| formula | symmetry | method | bulk modulus [GPa] | observed |
|---|---|---|---|---|
| monoclinic NbMo₂Al₁₂ | Cm, no. 8 | SevenNet-l3i5 (machine-learned potential) | 106 | - |
| ScZr4In5 | P4/mmm | GGA-PBEsol | 98 | - |
| trigonal Pt₂AgS₃ | P3̄m1, no. 164 | SOGGA | 80 | - |
| GaAl3P2As2 | Amm2 | LC-ωPBE | 97 | - |
| tetragonal TiRu₂Pt₂Al₃ | P4mm, no. 99 | PET-OMat-S (machine-learned potential) | 192 | - |
| monoclinic InGaAl₄P₂Sb₄ | Cm, no. 8 | PET-OMat-S+D3(BJ) (machine-learned potential) | 59 | - |
| hexagonal YAgAl | P6̄m2, no. 187 | GGA-PBEsol | 82 | - |
| Cu2I4BrCl | Pm | DFT-LDA | 30 | - |
| cubic AgRa₂ReS₆ | Fm3̄m, no. 225 | PET-MAD-S 1.6 (machine-learned potential) | 55 | - |
| orthorhombic ZnCd₂Te₃ | Cmc2₁, no. 36 | PET-MAD-S 1.6 (machine-learned potential) | 41 | - |
| tetragonal Y₂HfGa₂ | P4/mbm, no. 127 | GGA-PBEsol | 84 | - |
| hexagonal Mn₅Rh | P6̄2m, no. 189 | SevenNet-0 (machine-learned potential) | 309 | - |
| hexagonal Nb₂Mn₃Ge | P6₃/mmc, no. 194 | PET-OMat-S (machine-learned potential) | 146 | - |
| Sc4BiTe2Se | I4/mmm | PET-OMat-S (machine-learned potential) | 62 | - |
| monoclinic stannic oxide | C2/m, no. 12 | GGA-PBEsol | 132 | SnO2 (cassiterite (rutile structure), P42/mnm): bulk modulus = 212.3 GPa (298 K, adiabatic) |
| monoclinic ordered Hf₂.₅Zr₀.₅O | C2, no. 5 | MACE-MPA-0 (machine-learned potential) | 171 | - |
| tetragonal TaTi₂WMo₂ | P4/mmm, no. 123 | MACE-MPA-0 (machine-learned potential) | 167 | - |
| monoclinic MgHg₂Zn₃Te₆ | Cm, no. 8 | SevenNet-0 (machine-learned potential) | 38 | - |
| spinel magnesium gallate | - | r²SCAN | 187 | bulk modulus = 192 GPa (spinel, single crystal, 298 K, calculated from measured stiffnesses) |
| tetragonal NbSn₂ | I4/mcm, no. 140 | r²SCAN | 103 | - |
| orthorhombic Sr₂HgP₂ | Cmc2₁, no. 36 | PET-OMAD-S (machine-learned potential) | 45 | - |
| orthorhombic CaZnO₂ | Pnma, no. 62 | rigid-ion Morse (force field) | 124 | - |
| monoclinic La₈As₂PNS₃ | C2/m, no. 12 | PET-OMat-S (machine-learned potential) | 65 | - |
| Y4P4Te3Se | Cm | PET-MAD-S 1.6 (machine-learned potential) | 59 | - |